When NiAs-type MgTe is calculated with HLE17, the hole mass (harmonic mean over directions) is 0.392 m_e.
When NbAg₃ (space group No. 225) is calculated with DFT (r2SCAN), the density of states within about 0.2 eV of the Fermi level is 0.425 states/eV per atom, the mean Fermi velocity is 3.987 10⁵ m/s, the shear modulus (Hill average) is 34.75 GPa, the Young's modulus (Hill average) is 96.26 GPa, the elastic constant C11 is 148.5 GPa and the elastic constant C12 is 135.2 GPa.
We ran PET-OMAD-S (machine-learned potential) on Pb₄CdS₅ (space group No. 79) and found that its volume is 24.6 Å³ per atom.
When TaMo2WTe8 (space group Imm2) is calculated with optB88-vdW (remark: doubtful: it includes the strain energy of another functional's geometry), the formation energy is -0.15 eV per atom.
When PbH₃Br (space group No. 36) (pressure: 2.5 GPa) is calculated with r2SCAN-L, the mean electron effective mass is 0.33 electron masses.
When MgC₄O₄ (space group No. 141) is calculated with hybrid DFT (HSE06), the volume is 11.4 Å³ per atom.
When TaWMo4CuIr (space group Pmm2) (+3% biaxial strain in the (010) plane) is calculated with DFT-LDA (remark: doubtful: the average over energy may be far from the value at the Fermi level itself, and can even change the other way), the density of states within about 0.2 eV of the Fermi level is 1.139 states/eV per atom.
We ran DD-r2SCANH on Sc2Ga4AlInO12 (space group C2) (-1% uniaxial strain along [100]) and found that its theoretical smallest direct gap is 5.643 eV.
We ran v2-sregTM on HfZrTi₂Ni₄Si₄ (space group No. 8) and found that its density of states within about 0.4 eV of the Fermi level is 0.640 states/eV per atom.
We ran r2SCAN+D3(BJ) on Al₂STe₂ (space group No. 12) and found that its mean electron effective mass is 0.34 electron masses.
When MgCdSn₄O₆ (space group No. 6) (+2% isotropic strain within the (001) plane) is calculated with r2SCAN+D3(BJ), the lattice constant a is 5.781 Å, the lattice constant b is 4.046 Å, the lattice constant c is 9.057 Å, the density is 5.547 g/cm³, the mean distance to the nearest neighbour is 2.088 Å and the shortest distance from Mg to its first shell of neighbours is 1.933 Å.
When CaHgAl4Ge2 (space group R-3m) is calculated with BEEF-vdW, the formation energy is -0.08 eV per atom.
When Ca₂ZrO₄ (space group No. 139) is calculated with OFR2, the hole mass (harmonic mean over directions) is 1.412 m_e.
When TiPdAu (space group No. 107) is calculated with DFT (PBEsol), the formation energy is -0.63 eV per atom.
When YN₂ (space group No. 225) is calculated with hybrid DFT (HSE06), the density of states within about 0.2 eV of the Fermi level is 0.813 states/eV per atom and the mean Fermi velocity is 5.226 10⁵ m/s.
We ran DFT (r2SCAN) on Mo₃MnIn₂C₂ (space group No. 156) and found that its density of states within about 0.2 eV of the Fermi level is 0.492 states/eV per atom, its spin polarisation near the Fermi level is 2.77 % and its largest spin moment on one atom is 3.081 μB.
When Ti₄Ni₂Si₃Ge (space group No. 38) is calculated with LAK (remark: doubtful: it includes the strain energy of another functional's geometry), the formation energy is -0.63 eV per atom.
We ran r2SCAN+D3(BJ) on 2H-NbS2 (space group P63/mmc) and found that its volume is 19.6 Å³ per atom.
We ran WC on Ta5WCo4 (space group P4/mmm) (remark: doubtful: it includes the strain energy of another functional's geometry) and found that its formation energy is -0.09 eV per atom.
We ran r2SCAN+rVV10 on RhRu₆ (space group No. 166) and found that its density of states within about 0.2 eV of the Fermi level is 1.025 states/eV per atom.
We ran SG4 on CaYPTe (space group R3m) and found that its lowest optical phonon at the zone centre (negative if imaginary) is 114.4 cm⁻¹.
We ran MACE-MPA-0 (machine-learned potential) on KH₂PO₃Te (space group No. 8) (remark: without LO-TO splitting) and found that its highest zone-center phonon frequency is 2715 cm⁻¹.
When Ni₂Co₇ (space group No. 71) (+1% isotropic strain within the (100) plane) is calculated with DFT (PBEsol), the longest distance from Co to its first shell of neighbours is 2.496 Å and the strain normal to the (100) plane is -0.605 %.
When V₂WGe₂ (space group No. 127) is calculated with PET-OMat-S (machine-learned potential), the bulk modulus is 182 GPa.